Simulation summary

## vanadium ruthenium antimonide VRuSb [I4mm], (001) face
r²SCAN+rVV10 results
E_surf: 0.17 J/m2